W$_3$Al$_8$, (100) slab, about 13 Å thick ({320} on the underlying tetragonal axes), with Ti for the outermost Al by PBEsol+DMFT -> calculated band gap 0.00 eV
Hf$_6$NiTe$_2$ (space group P31m), selenium-for-tellurium substitution ($\mathrm{Se_{Te}}$), 1 in 6 by optB88-vdW -> density of states within about 0.4 eV of the Fermi level 0.637 states/eV per atom
MgNbOsGa (space group F$\bar{4}$3m), neutral niobium antisite on the magnesium site ($\mathrm{Nb_{Mg}}$), 32-atom cell by AM05 (remark: doubtful: the moment doesn't fit the electron count, so bands are partly filled on this k-mesh) -> net spin moment of the cell 0.630 μB, largest spin moment on one atom 0.207 μB
A15 Cr, substitutional vanadium impurity (14-fold site), 1 in 32 by DFT (PBEsol) -> density of states within about 0.4 eV of the Fermi level 0.795 states/eV per atom
tetradymite-type Bi2Te2Se (space group R-3m), Sc substituting for Bi, 1 in 14 by r²SCAN+rVV10 -> substitution energy -3.18 eV
Au4Al (space group I4/m), (110) surface, 10.2 Å film by hybrid DFT (HSE06) -> work function 5.09 eV
La$_2$Cu$_3$Pd$_3$Al (space group P1) by MS-B86bl (remark: doubtful: it includes the strain energy of another functional's geometry) -> energy of mixing from La2Pd6Al and La2Cu6Al in the P-3m1 structure -2.295 meV/atom
Ca$_2$Ni (space group Pnma), (010) face, 9.9 Å film by hybrid DFT (HSE06) -> density of states within about 0.2 eV of the Fermi level 0.540 states/eV per atom
rhombohedral LaCuO$_3$ by HSE03 -> density of states within about 0.4 eV of the Fermi level 0.200 states/eV per atom
Sc2CoAl3 (space group P63/mmc), (10-10) surface, 9.1 Å film by DFT (r2SCAN) -> mean distance to the nearest neighbour 2.659 Å, distance between the film's outermost nuclei 7.804 Å, shortest distance between two atoms 2.480 Å
ZrFeNi$_4$ (space group F$\bar{4}$3m), copper-for-nickel substitution ($\mathrm{Cu_{Ni}}$), 1 in 16 by DFT (PBEsol) -> density of states within about 0.4 eV of the Fermi level 1.107 states/eV per atom, spin polarisation near the Fermi level -58.52 %, net spin moment of the cell 14.38 μB, largest spin moment on one atom 2.796 μB
Ta$_2$RuNiSn$_2$ (space group I$\bar{4}$2d) by HSE12s -> calculated band gap 0.52 eV
CaPt$_4$Au$_8$ (space group C2/m), neutral gold self-interstitial ($\mathrm{Au_{i}}$), 26-atom cell by DFT (r2SCAN) -> density of states within about 0.4 eV of the Fermi level 0.402 states/eV per atom
ordered K$_{2.5}$Li$_{0.5}$As (space group R$\bar{3}$m) by MACE-MPA-0 (machine-learned potential) -> elastic constant C44 4.35 GPa, highest zone-centre vibration of the computed cell 467.5 cm⁻¹, Poisson's ratio (Hill average) 0.294, longitudinal speed of sound in a polycrystal 3.349 km/s, transverse speed of sound in a polycrystal 1.810 km/s, elastic Debye temperature 187.2 K
ordered PbSe$_{0.5}$Te$_{0.5}$ (space group P4/nmm), neutral tellurium antisite on the selenium site ($\mathrm{Te_{Se}}$), 32-atom cell by DFT (r2SCAN) -> mean outward shift of the defect site's first shell of neighbours 0.085 Å, largest shift of a host atom 0.143 Å
GeP, oxygen-for-phosphorus substitution ($\mathrm{O_{P}}$) in a sheet, 1 in 18 by DFT-LDA -> calculated widest gap near the Fermi level 0.446 eV, calculated gap between filled and empty levels 0.000 eV
ZnCo2O4 (space group Fd-3m), neutral Zn vacancy, 28-atom cell by DFT (r2SCAN) -> calculated gap between filled and empty levels 0.000 eV
CaLa$_2$Si$_2$ (space group P4/mbm), neutral interstitial boron atom ($\mathrm{B_{i}}$), 30-atom cell by hybrid DFT (HSE06) -> density of states within about 0.4 eV of the Fermi level 0.310 states/eV per atom
ScSb$_5$Se$_6$Te$_3$, 2D sheet by DFT (PBEsol) (remark: doubtful) -> ionization energy 4.76 eV
Ca4PdPt3In2 (space group P1) by DFT (r2SCAN) -> formation energy -0.94 eV per atom
Hf$_3$MnN (space group Cmcm), (110) face, 12.4 Å film by hybrid DFT (HSE06) -> largest spin moment on one atom 4.341 μB
Mg$_8$LaSb$_6$ (space group R$\bar{3}$), (10$\bar{1}$1) face, 13.3 Å film by hybrid DFT (HSE06) -> density of states within about 0.2 eV of the Fermi level 0.329 states/eV per atom
V$_5$MoFe$_2$ (space group I4/mmm) by DFT (r2SCAN) -> density of states within about 0.4 eV of the Fermi level 0.660 states/eV per atom
InGaWO$_6$ (space group P$\bar{4}$2$_1$m), (100) face, 7.0 Å film by DFT (r2SCAN) -> surface energy 1.05 J/m²
Co$_2$Ge (space group P4/nmm), neutral interstitial boron atom ($\mathrm{B_{i}}$), 24-atom cell by BEEF-vdW -> density of states within about 0.4 eV of the Fermi level 1.012 states/eV per atom, spin polarisation near the Fermi level -37.68 %, net spin moment of the cell 10.69 μB, largest spin moment on one atom 1.282 μB
MnCo$_2$Al (space group Fm$\bar{3}$m), iron-for-manganese substitution ($\mathrm{Fe_{Mn}}$), 1 in 8 by MACE-MPA-0 (machine-learned potential) -> substitution energy 0.23 eV
YInSe3 (space group P3m1), Sb substituting for Se (next to 1 In), 1 in 27 by N12 -> calculated gap between filled and empty levels 0.000 eV
Au$_6$Cu$_3$Ga$_2$ (space group P$\bar{1}$) by MACE-MPA-0 (machine-learned potential) -> lowest optical phonon at the zone centre (negative if imaginary) 21.05 cm⁻¹
CaPt2AlSi (space group P4/nmm), (100) surface, 16.5 Å film by N12 (remark: doubtful: it includes the strain energy of another functional's geometry) -> surface energy 1.25 J/m²
Y$_2$Fe$_2$CSn$_2$ (space group C2/m) by DFT (PBEsol) -> elastic Debye temperature 331.3 K
ordered Cs$_{0.5}$K$_{0.5}$C (space group Pnma), (010) face, 5.9 Å film by DFT (r2SCAN) -> electron affinity 0.38 eV
TaMnIrRh (space group I$\bar{4}$m2), neutral iridium antisite on the tantalum site ($\mathrm{Ir_{Ta}}$), 32-atom cell by DFT-LDA -> density of states within about 0.4 eV of the Fermi level 0.847 states/eV per atom, spin polarisation near the Fermi level 10.71 %, net spin moment of the cell 0.381 μB, largest spin moment on one atom 2.737 μB